Simulation summary

Formula & System & Method & Remark & Log10 of the forward rate constant in s⁻¹ (200 °C) & Log10 of the forward rate constant in s⁻¹ (300 °C) & Log10 of the forward rate constant in s⁻¹ (400 °C) \\
\hline
reaction Mo(CH3C(O)CC(CH3)O)(acac)* → Mo(acac)* + CH3C(O)CC(CH3)O* on Mo(110) precovered with 11.4 O per nm² & 1.75 nm² cell, acac: acetylacetonate & harmonic transition-state theory on optB88-vdW//rev-vdW-DF2 & the same calculation in rev-vdW-DF2 missed its lab check on clean surfaces' barriers; the layer rearranges into a higher form than its reference, and a lower one may exist; an adsorbed state may be short-lived; the layer has a lower arrangement that the search missed; the barrier may be too low, as DFT didn't follow the whole path & -0.5 & 1.9 & 3.6 \\